Simulation summary

| Compound | Symmetry | Case | Method | Remark | Electronic density of states near the Fermi level (within about 0.4 eV) [states/eV per atom] |
|---|---|---|---|---|---|
| Sr4CuAuAs2 | P4/mmm | P4/mmm order with 67% unlike pairs | HSE | doubtful | 0.225 |
| Si9C7 | P3m1 | at 8 GPa | rev-vdW-DF2 | - | 0.209 |